aluminium nitride, Mo at the Al position (Mo<sub>Al</sub>), total magnetic moment 0 μB for q = +3 and 1 μB for q = +2 | r2SCAN (remark: this method missed its lab check) | (3+/2+) charge transition level above the VBM 0.59 eV | (3+/2+) charge transition level below the CBM 4.32 eV
m-hafnium(IV) oxide, N at the O position (N<sub>O</sub>), CN = 3 O site, charge +4, 1 unpaired electron, N relaxed away from the lattice site (vacancy plus neighbouring interstitial-like), free-carrier scattering neglected, 1e20 defects per cm³, direction average | HSE06 (partly with r2SCAN force constants) + T-matrix and Boltzmann transport (remark: the same calculation in r2SCAN missed its lab check on dopants that give free carriers; the defect's scattering is probably a little low; leaves out scattering by the defect's spin or reorientation; the host's anharmonic force constants fit less well than usual) | k<sub>L</sub> (T = 200 K) 13.3 W/m·K | k<sub>L</sub> (T = 400 K) 7.53 W/m·K | k<sub>L</sub> (T = 600 K) 5.46 W/m·K
hydroxylated α-Al2O3(0001), with 15.3 bridging OH per nm², N atom (in C9H24HfN3; bonded to 2 C and Hf; one of 3 alike) of the adsorbed product of the step O-H* + Hf(NEtMe)4 → O-Hf(NEtMe)3* + HNEtMe, coverage 0.73 per nm² | r2SCAN ΔSCF on r2SCAN+rVV10 geometries (remark: not checked against measurements; the product may have lower forms) | initial-state component of the N 1s XPS chemical shift relative to nitrogen bonded to 2 C and Hf in gaseous tetrakis(ethylmethylamido)hafnium -0.72 eV
silicon (111) surface, initially bare with a (2×2) adatom and rest-atom structure, with 11.7 × 10¹⁴ I atoms/cm² adsorbed, removal of one surface atom as SiI4(g), lateral cell area of 1.53 nm² | HSE06//r2SCAN+rVV10 (remark: not checked against measurements; a rebuilt layer, which a real surface needn't reach; an upper bound) | E<sub>rem</sub>, lowest value among the sites found, any ligands sourced from the surface 0.08 eV
zinc monosulfide (space group F-43m), under uniaxial tension along [110], all other stress components relaxed | r2SCAN | tensile stress (true) at 30% extension 11.7 GPa | tensile stress (true) at 32.5% extension 11.5 GPa
hydroxylated anatase TiO<sub>2</sub>(001) at a terminal OH coverage of 4.7 nm⁻², adsorbed product of the step O-H* + O-TiBr3* → (O)2TiBr2* + HBr (earlier: TiBr4 binds at O-H and loses Br as HBr), adsorbed at an areal density of 0.78/nm² | r2SCAN on r2SCAN+rVV10 geometries (remark: the real surface's full reconstruction is left out; the product may have lower forms) | adsorption-induced vacuum level shift ΔE<sub>vac</sub> (relative to the surface without adsorbate) 0.22 eV
isolated Cu adatom on Al(111) with 25% Si in the top layer | transition-state theory on RPBE with r2SCAN+rVV10's prefactor (remark: not checked against measurements; the adatom is metastable, as it's lower once it enters or rearranges the surface; it's partly embedded in the top layer; the added element's arrangement is assumed) | site-to-site jump frequency per path along the easiest direction at 25 °C 6.1e+06 s⁻¹ | site-to-site jump frequency per path along the easiest direction at 100 °C 9.2e+07 s⁻¹ | site-to-site jump frequency per path along the easiest direction at 250 °C 2e+09 s⁻¹ | site-to-site jump frequency per path along the easiest direction at 400 °C 1.1e+10 s⁻¹
α-cristobalite SiO2(101) with 4.9 single silanols per nm², band of the symmetric C-H stretch of CH3 bonded to N (6 modes per cell) at the reacting site after the step Mg-O-H* + Hf(NMe2)4 → Mg-O-Hf(NMe2)3* + HNMe2 (earlier: MgCp2 binds at O-H and loses Cp as CpH, then H2O replaces the grafted group's Cp with OH, releasing CpH), 1.6 nm² cell | r2SCAN+rVV10 (remark: the product may have lower forms) | mean length of the bonds involved in the stretch 1.100 angstrom | Cartesian spring constant between the bonded atoms along the internuclear axis 27.7 eV/Å²
gas-phase ligand exchange YCp3 + AlCl3 → YCp2Cl + AlCpCl2 | PBE0-D3(BJ)//ωB97X-D3(BJ) (remark: not checked against measurements) | Δ<sub>r</sub>H(298 K) -4.8 kJ/mol
reaction Mo((CH3)3CN)2(N(CH3)2)2(g) + 2 SiH3Cl(g) → MoSi2(s) + 2 (CH3)3CNH2(g) + 2 CH3NCH2(g) + H2(g) + 2 HCl(g) | r2SCAN+rVV10//rev-vdW-DF2 (remark: this method missed its lab check, putting depositions too far uphill) | electronic energy of reaction 0.58 eV | reaction Gibbs energy at 200 °C with all gaseous species at partial pressures of 1 bar -1.98 eV | reaction Gibbs energy at 300 °C with all gaseous species at partial pressures of 1 bar -2.50 eV | reaction Gibbs energy at 400 °C with all gaseous species at partial pressures of 1 bar -3.02 eV
amorphous In-Ga-Zn oxide (In:Ga:Zn = 3:2:1), In atom (bonded to 5 O; 3.75 Å from the defect) at an O vacancy holding two H (charge +2; as one H on metal and a hydroxyl; the missing O was bonded to 3 In and 1 Ga; nearest metals In at 2.1 Å, In at 2.2 Å, Ga at 2.4 Å, In at 2.4 Å and Ga at 3.7 Å) | r2SCAN (remark: not checked against measurements; a learned potential made the glass; without the cell's charged background, about 0.2 eV higher per unit of positive charge; with the core hole its sign may differ) | initial-state ΔBE(In 1s) vs. the In mean in the defect-free film -0.12 eV | change in the atom's initial-state In 1s binding energy on introducing the defect 0.00 eV
niobium trialuminide (space group I4/mmm), Sb diffusing by the vacancy mechanism, substituting for Al, as a complex with a vacant Al site | RPBE on r2SCAN geometries (remark: not checked against measurements; activation energies built on it missed their lab check) | activation energy for migration within the (001) plane 1.06 eV | upper bound on the migration barrier for three-dimensional diffusion 1.90 eV | highest transition-state energy among the impurity hops, referenced to the ground-state impurity–vacancy complex 1.01 eV
reaction H<sub>2</sub>O<sub>2</sub> + Cd(OH)(TeH)(H<sub>2</sub>O)<sub>2</sub> → H<sub>2</sub>O + Cd(OH)(OTeH)(H<sub>2</sub>O)<sub>2</sub> in aqueous solution, un-ionized molecules at 1 M in pure water, without explicit solvation | ωB97M-V/SMD//B3LYP-D4 (remark: checked against only a few measurements) | ΔG at 25 °C -150.2 kJ/mol | electronic energy change of the reaction -167.5 kJ/mol
Au (space group Fm-3m), interstitial N, most stable site, N next to 4 Au, N taken from N2 gas | RPBE on rescaled r2SCAN geometries (remark: the same calculation in r2SCAN missed its lab check on heats of solution) | energy of solution ΔE<sub>sol</sub> (ZPE not included) 4.06 eV | solution energy including r2SCAN zero-point energy 4.08 eV
Ge–Ge bond cleavage in GeH(GeH<sub>3</sub>)<sub>2</sub>-GeH<sub>3</sub> (Ge cluster model) by H2O, assisted by NH<sub>3</sub>, in aqueous solution, explicit solvation by 3 extra waters, 1 molar etchant, direct channel, not via an adduct | B3LYP-D4/C-PCM (remark: this method missed its lab check; ωB97M-V's barriers for Ge and SiGe are far above those from measured etch rates) | Gibbs free energy rise ΔG (25 °C, between the two barrier-defining points of ωB97M-V) 140.4 kJ/mol
otherwise clean GaP(110), reaction AsH3(g) + CH3* → AsH2* + CH4(g) (exchange with a surface group; the molecule's H atom bonds to the surface group's C atom, and the rest of the molecule stays on the surface) at a surface Ga atom, a neighbouring P is H-terminated, 1.25 nm² supercell | r2SCAN+rVV10 (remark: not checked against measurements) | ΔE‡ relative to the adsorbed reactants 1.01 eV | ΔE<sub>TS</sub> (vs. separated reactants) 0.20 eV | activation barrier for the reverse reaction, starting from the adsorbed products 1.34 eV
reaction [Ce(H<sub>2</sub>O)<sub>8</sub>]³⁺ + NO<sub>2</sub>⁻ ⇌ [Ce(NO<sub>2</sub>)(H<sub>2</sub>O)<sub>7</sub>]²⁺ + H<sub>2</sub>O in aqueous solution, ligand, in any protonation state: nitrite | PBE0-D3(BJ)/SMD//B3LYP-D4 with 12 explicit outer waters (remark: the same calculation in ωB97M-V/SMD missed its lab check; the method's mean absolute error on like measurements is 3.3 log units) | common logarithm of the equilibrium binding constant at 25 °C 3.7
non-crystalline In–Ga–Zn oxide with [In]:[Ga]:[Zn] = 1:3:6, O atom (bonded to 1 Ga and 3 Zn at 1.89 to 2.46 Å), defect-free, melt-quenched sample 6 | r2SCAN with semicore states (remark: such values missed their lab check; a learned potential made the glass) | ¹⁷O quadrupole coupling C_Q (eQV_zz/h) -4.34 MHz
glassy In<sub>2</sub>O<sub>3</sub>, reaction In-O + HCl → In-Cl + H-O of one molecule with one In-O bond, at one representative 2.24 Å In–O bond, attacked In coordinated by 6 O, leaving O by 4 In at 90°, 110° and 167° to that bond | PBE0-D3(BJ) on r2SCAN+rVV10 geometries (remark: the same calculation in r2SCAN+rVV10 missed its lab check on reaction energies; a learned potential made the glass; other bonds change too; the search is unsure in glasses with a metal; the molecule falls apart with no barrier; includes a lasting rearrangement of the glass) | reaction energy relative to the gas-phase molecule and the pristine glass (negative = exothermic) 0.83 eV
dissociation of SiCl<sub>2</sub>N(C(CH<sub>3</sub>)(NCH<sub>3</sub>))(CH<sub>3</sub>)* into Me-amd* and SiCl<sub>2</sub>* on Co/Si-terminated CoSi<sub>2</sub>(110), Me-amd: N,N'-dimethylacetamidinate | optB88-vdW//rev-vdW-DF2 (remark: the same calculation in rev-vdW-DF2 missed its lab check) | activation barrier relative to the adsorbed reactant 0.17 eV
single H trapped at an O vacancy in amorphous Ga–Sn–O with an Ga:Sn cation ratio of 1:1 | HISS (remark: a learned potential made the glass; not checked against measurements) | site-to-site variation (standard deviation) of the reaction energy per H, vacancy (q = 0) filled from H<sub>2</sub> gas to give the filled vacancy (q = +1), Fermi level at CBM 0.61 eV | site-to-site variation (standard deviation) of the reaction energy per H, vacancy (q = +2) filled from H<sub>2</sub> gas to give the filled vacancy (q = +1), Fermi level at CBM 0.71 eV
reaction of H<sub>3</sub>O⁺(aq) with the SiGe model cluster Si(GeH<sub>3</sub>)<sub>2</sub>(OH)-GeH<sub>3</sub> that hydrolyzes the Si–Ge bond, 3 additional explicit waters, etchant concentration 1 mol/L, associative mechanism, alternative to the lowest-energy path located | PBE0-D3(BJ)/SMD//B3LYP-D4 (remark: this method missed its lab check; probably too high, as the hydronium must stay beside the bond; ωB97M-V's barriers for Ge and SiGe are far above those from measured etch rates) | effective activation Gibbs energy at 25 °C (maximum rise above the lowest preceding minimum, reactants included) 146.8 kJ/mol
beta-trisilicon tetranitride (space group P6<sub>3</sub>/m), antisite Si on the N sublattice adjacent to Ge at the Si position (Si<sub>N</sub>–Ge<sub>Si</sub>), charge +2, spin 1/2, on the N site with 3 Si at a mean 1.74 Å, about Cs symmetry, nucleus: N with 3 Si at 1.72 to 1.74 Å, 3.99 Å from the atom with the most spin, mean of 2 alike | r2SCAN on HSE06 geometries (remark: in a test radical the isotropic part was over 25% off the all-electron value) | isotropic part of the nitrogen-14 hyperfine tensor 2.00 MHz | dipolar hyperfine coupling T of ¹⁴N (A∥ = A<sub>iso</sub> + 2T) 0.61 MHz
interstitially incorporated Ca in amorphous Si<sub>2</sub>N<sub>2</sub>O, in charge state 0, mean value across supercells | r2SCAN (remark: not checked against measurements; a learned potential made the glass; the guest binds to a flaw of the glass in some cells; a lower path may be missing; the glass settles at the lowest site, which raises the barrier) | migration energy barrier to a distance of 10 Å, referenced to the lowest site 3.57 eV
CH adsorbed on the Al-terminated (001) face of θ-CuAl<sub>2</sub> after nitrogen preadsorption to 5.5 atoms per nm², simulation cell of 1.46 nm² in the surface plane | r2SCAN+rVV10//rev-vdW-DF2 (remark: the same calculation in rev-vdW-DF2 missed its lab check on clean surfaces; the surface itself rearranges) | E<sub>form</sub> using CH<sub>4</sub> gas and H<sub>2</sub> gas as references 0.73 eV | change in adsorption energy relative to the clean surface (positive = weaker binding) -0.07 eV
zircon (ZrSiO<sub>4</sub>), oxygen divacancy (v<sub>O</sub>–v<sub>O</sub>), charge -1, spin 1/2, about C2 symmetry, nucleus: Zr with 6 O at 2.23 to 2.32 Å, with the most spin | r2SCAN on HSE06 geometries (remark: hardly checked against measurements for such a metal; this charge is never the stable one; the orbital term is left out, and may be large; the isotropic part lacks core polarization; in a test radical the isotropic part was over 25% off the all-electron value) | ⁹¹Zr anisotropic hyperfine coupling constant b (A∥ = a + 2b) 19.7 MHz
A-lanthanum sesquioxide, Zn at the La position (Zn<sub>La</sub>), charge +2, spin 3/2, about C3v symmetry, nucleus: O with 5 La at 2.69 to 2.77 Å and 3 O at 2.95 to 3.08 Å, with the most spin, mean of 3 alike | DD-PBE0 on HSE06 geometries (remark: a lower, rearranged state exists; the ground state is unsure) | ¹⁷O isotropic hyperfine coupling constant -12.7 MHz | ¹⁷O anisotropic HFCC A<sub>aniso</sub> (A∥ = A<sub>iso</sub> + 2A_aniso) -41.5 MHz | ¹⁷O quadrupole coupling constant -15.8 MHz | atomic spin population (Voronoi partitioning) 0.877 electrons
perfect crystal of fluorite NiSi2, uniaxial extension normal to (113), 0 K, transverse dimensions held constant, no shearing, minimal periodic cell forbids slip, + = tension | r2SCAN | normal stress σ at a strain of 30% 23.5 GPa | normal stress σ at a strain of 33% 21.8 GPa
Mo (space group Im-3m), ordered alloy with S on 1 of 16 Mo sites, neutral Mo15S cell of symmetry P4mm, in tension along [100], other stresses relaxed | RPBE (remark: the cell distorts with no load, and only one orientation of that was followed) | tensile stress (true) at 1% extension 2.71 GPa | tensile stress (true) at 2.5% extension 6.51 GPa | tensile stress (true) at 5% extension 11.9 GPa | tensile stress (true) at 7.5% extension 15.9 GPa | tensile stress (true) at 10% extension 17.7 GPa | tensile stress (true) at 12.5% extension 18.2 GPa
Ti<sub>2</sub>CN (space group I4<sub>1</sub>/amd), V_Ti–Cl complex, Cl coordinated by 5 Ti, 4 C and 5 N, host C shifted off its lattice sites | r2SCAN (remark: not checked against measurements; the lowest interstitial has a host atom off its site, which may take a high barrier to reach; in the undisturbed crystal it would dissolve less, bind to vacancies much more strongly and perhaps move faster; the small cell strains the interstitial, raising its energy) | vacancy trapping energy of interstitial chlorine neglecting zero-point energy (positive when trapping is favorable) 5.62 eV | binding energy E<sub>b</sub> between the vacancy and the Cl interstitial (zero-point vibrations included, positive if binding is favourable) 5.63 eV
cleavage of CH<sub>3</sub>CH* into CH<sub>2</sub>CH* and H* on Al/Cu-terminated η2-CuAl(001) (setting with b shortest and a longest) | r2SCAN+rVV10//rev-vdW-DF2 (remark: the same calculation in rev-vdW-DF2 missed its lab check) | activation barrier relative to the adsorbed reactant 1.19 eV
Se-substituted InSb (F-43m, 3.12% Se occupancy on the Sb site, 4.5×10²⁰ cm⁻³), without spin-orbit coupling, r2SCAN+rVV10 cell size and shape kept as before doping, periodically spaced neutral dopants | HSE06 on r2SCAN geometries (remark: this method missed its lab check; the Fermi level is uncertain; the sampled k-points may miss some valleys) | Fermi energy measured from the top of the valence band 1.266 eV | doping-induced increase in optical bandgap 1.016 eV